With LDA on r2SCAN+rVV10 geometries, we obtain for an m-ZrO2 (001) slab in vacuum (P21/c, 5 cation layers) (bare) (remark: not checked against measurements) an E_surf (mean of both faces) of 1.83 J/m^2, an E_rel (reference: bulk monoclinic P21/c) of 614.0 meV per cation and an absolute vacuum-level difference between the two surfaces of 0.02 eV.